ordered AcBr2.5Cl0.5 [No. 38]
functional: r2SCAN
r2SCAN high-frequency relative permittivity: 3.77

CuRbO [No. 139]
functional: r2SCAN
r2SCAN high-frequency relative permittivity: 3.65

Ca2BeI6 [Cm]
functional: r2SCAN
r2SCAN high-frequency relative permittivity: 3.83

ThSrN2 [No. 166]
functional: r2SCAN
r2SCAN high-frequency relative permittivity: 6.92

GaPN2 [No. 7]
functional: r2SCAN
r2SCAN high-frequency relative permittivity: 5.29

calcium zirconium trioxide [No. 161]
functional: r2SCAN
r2SCAN high-frequency relative permittivity: 4.14

MgTl2Cl2F2 [No. 139]
functional: r2SCAN
r2SCAN high-frequency relative permittivity: 3.81

Cs2Se2O5 [No. 15]
functional: r2SCAN
r2SCAN high-frequency relative permittivity: 2.67

rhombohedral lead(II) zirconate [No. 161]
functional: r2SCAN
r2SCAN high-frequency relative permittivity: 5.51
lab value: PbZrO3 (Pbam): electronic permittivity 4.8

Ga4SbAs2P [No. 121]
functional: r2SCAN
r2SCAN high-frequency relative permittivity: 12.17

K2NaBP2 [Immm]
functional: r2SCAN
r2SCAN high-frequency relative permittivity: 4.32

Ga4P4Se3S13 [No. 1]
functional: r2SCAN
r2SCAN high-frequency relative permittivity: 4.94

InSbBr6 [No. 5]
functional: r2SCAN
r2SCAN high-frequency relative permittivity: 4.45

ZnMn2Cr3Si9 [No. 5]
functional: r2SCAN
r2SCAN high-frequency relative permittivity: 28.33

Sc2MgO4 [No. 227]
functional: r2SCAN
r2SCAN high-frequency relative permittivity: 3.71

CoRhB2O6 [No. 148]
functional: r2SCAN
r2SCAN high-frequency relative permittivity: 7.08